Benchmark for Nd3MnAlS7 (P63)

### Lattice constant a
| source | value | notes |
|---|---|---|
| expt. | 9.923 Å | - |
| DFT-PBE | 10.01 Å | calculated |

### Lattice constant c
| source | value | notes |
|---|---|---|
| expt. | 6.07 Å | - |
| DFT-PBE | 6.138 Å | calculated |